## Ga at the Σ11 (113)[1-10] symmetric tilt grain boundary in fcc Al, one solute atom per 0.93 nm²
RPBE results
remark: the same calculation in r2SCAN missed its lab check
E_seg at the most favorable segregation site, relative to a substitutional site in bulk Al (negative if bound): -0.10 eV